Computed values

[r²SCAN] Ba₂Mg₆Zn (space group C2/m): second-order elastic constant C11 = 44.8 GPa, second-order elastic constant C12 = 17.6 GPa, second-order elastic constant C13 = 19.0 GPa, second-order elastic constant C22 = 33.6 GPa, second-order elastic constant C23 = 21.9 GPa, second-order elastic constant C33 = 40.8 GPa
[r2SCAN+U] Ba₃MgW₂O₉ (space group C2): second-order elastic constant C46 = -2.2 GPa
[r²SCAN] La₂SnF₈ (space group C2/m): second-order elastic constant C11 = 95.0 GPa, second-order elastic constant C12 = 65.5 GPa, second-order elastic constant C13 = 39.9 GPa, second-order elastic constant C22 = 181 GPa, second-order elastic constant C23 = 91.3 GPa, second-order elastic constant C33 = 122 GPa
[r2SCAN+rVV10] RbAlP₂S₇ (space group C2): second-order elastic constant C11 = 90.4 GPa, second-order elastic constant C12 = 18.4 GPa, second-order elastic constant C13 = 10.2 GPa, second-order elastic constant C22 = 62.4 GPa, second-order elastic constant C23 = 7.9 GPa, second-order elastic constant C33 = 28.7 GPa
[r²SCAN] Mg₃RhCu₂In₃ (space group P6̄2m): second-order elastic constant C11 = 137 GPa, second-order elastic constant C12 = 53.7 GPa, second-order elastic constant C13 = 55.2 GPa, second-order elastic constant C33 = 92.9 GPa, second-order elastic constant C44 = 26.6 GPa
[r²SCAN] La₂MnScS₆ (space group P2₁/c): second-order elastic constant C46 = 2.1 GPa
[r2SCAN+rVV10] AgAsSe (space group Pnma): second-order elastic constant C11 = 79.5 GPa, second-order elastic constant C12 = 38.1 GPa, second-order elastic constant C13 = 54.5 GPa, second-order elastic constant C22 = 55.9 GPa, second-order elastic constant C23 = 42.2 GPa, second-order elastic constant C33 = 72.3 GPa
[r²SCAN] CoIr₆Zn (space group C2/m): second-order elastic constant C44 = 182 GPa, second-order elastic constant C55 = 146 GPa, second-order elastic constant C66 = 199 GPa, second-order elastic constant C15 = -32.2 GPa, second-order elastic constant C25 = -3.2 GPa, second-order elastic constant C35 = 40.6 GPa
[r²SCAN] Sc₆ZnP₂S₃ (space group C2/m): second-order elastic constant C44 = 80.1 GPa, second-order elastic constant C55 = 42.5 GPa, second-order elastic constant C66 = 40.0 GPa, second-order elastic constant C15 = 17.8 GPa, second-order elastic constant C25 = -11.1 GPa, second-order elastic constant C35 = -13.0 GPa
[r2SCAN+rVV10] C3H4Cl2CuN2S (space group P21/c): second-order elastic constant C44 = 20.3 GPa, second-order elastic constant C55 = 13.8 GPa, second-order elastic constant C66 = 9.5 GPa, second-order elastic constant C15 = -0.9 GPa, second-order elastic constant C25 = 1.3 GPa, second-order elastic constant C35 = -2.5 GPa
[r2SCAN+U] cobalt(III) oxide (Co₂O₃) (space group Pbca): second-order elastic constant C11 = 507 GPa, second-order elastic constant C12 = 200 GPa, second-order elastic constant C13 = 141 GPa, second-order elastic constant C22 = 514 GPa, second-order elastic constant C23 = 125 GPa, second-order elastic constant C33 = 554 GPa
[r2SCAN+rVV10] BaSr₂Ir (space group Cmcm): second-order elastic constant C11 = 54.8 GPa, second-order elastic constant C12 = 14.1 GPa, second-order elastic constant C13 = 17.9 GPa, second-order elastic constant C22 = 23.8 GPa, second-order elastic constant C23 = 9.4 GPa, second-order elastic constant C33 = 37.2 GPa
[r²SCAN] K₂Cu₃Ge₅O₁₄ (space group P1̄): second-order elastic constant C45 = -7.1 GPa, second-order elastic constant C46 = 0.9 GPa, second-order elastic constant C56 = -12.8 GPa
[r²SCAN] natisite-type lithium titanium silicate: second-order elastic constant C11 = 266 GPa, second-order elastic constant C12 = 70.0 GPa, second-order elastic constant C13 = 78.9 GPa, second-order elastic constant C33 = 117 GPa, second-order elastic constant C44 = 73.1 GPa, second-order elastic constant C66 = 77.2 GPa
[r2SCAN+rVV10] Sr₆NiRh (space group C2/m): second-order elastic constant C44 = 9.4 GPa, second-order elastic constant C55 = 14.5 GPa, second-order elastic constant C66 = 9.7 GPa, second-order elastic constant C15 = -3.1 GPa, second-order elastic constant C25 = 0.7 GPa, second-order elastic constant C35 = -1.4 GPa
[r²SCAN] CsTi₃O(PO₄)(P₂O₇)₂ (space group Cm): second-order elastic constant C11 = 135 GPa, second-order elastic constant C12 = 61.0 GPa, second-order elastic constant C13 = 62.2 GPa, second-order elastic constant C22 = 176 GPa, second-order elastic constant C23 = 56.5 GPa, second-order elastic constant C33 = 219 GPa
[r2SCAN+rVV10] Ba5In4Te4S7 (space group Imm2): second-order elastic constant C44 = 9.3 GPa, second-order elastic constant C55 = 18.9 GPa, second-order elastic constant C66 = 24.3 GPa
[r²SCAN] NiRuCuGe (space group F4̄3m): second-order elastic constant C11 = 272 GPa, second-order elastic constant C12 = 192 GPa, second-order elastic constant C44 = 101 GPa
[r²SCAN] Pt₂ZnSi₂ (space group C2/m): second-order elastic constant C44 = 51.5 GPa, second-order elastic constant C55 = 44.6 GPa, second-order elastic constant C66 = 74.6 GPa, second-order elastic constant C15 = 14.4 GPa, second-order elastic constant C25 = -7.5 GPa, second-order elastic constant C35 = -17.9 GPa
[r²SCAN] BaMgPt (space group P4/nmm): second-order elastic constant C11 = 72.3 GPa, second-order elastic constant C12 = 23.4 GPa, second-order elastic constant C13 = 27.2 GPa, second-order elastic constant C33 = 29.3 GPa, second-order elastic constant C44 = 20.1 GPa, second-order elastic constant C66 = 21.0 GPa
[r²SCAN] Sr2RhAuN (space group P4/mmm): second-order elastic constant C11 = 116 GPa, second-order elastic constant C12 = 28.2 GPa, second-order elastic constant C13 = 37.2 GPa, second-order elastic constant C33 = 294 GPa, second-order elastic constant C44 = 24.1 GPa, second-order elastic constant C66 = 25.5 GPa
[r²SCAN] PuGe2 (space group I41/amd): second-order elastic constant C11 = 110 GPa, second-order elastic constant C12 = 48.6 GPa, second-order elastic constant C13 = 48.2 GPa, second-order elastic constant C33 = 93.9 GPa, second-order elastic constant C44 = 24.4 GPa, second-order elastic constant C66 = 57.5 GPa
[r2SCAN+U] Rb₂FeF₄ (space group I4/mmm): second-order elastic constant C11 = 82.0 GPa, second-order elastic constant C12 = 21.8 GPa, second-order elastic constant C13 = 25.1 GPa, second-order elastic constant C33 = 80.1 GPa, second-order elastic constant C44 = 11.0 GPa, second-order elastic constant C66 = 19.7 GPa
[r2SCAN+rVV10] C7H7LiO4 (space group P21/c): second-order elastic constant C46 = 3.4 GPa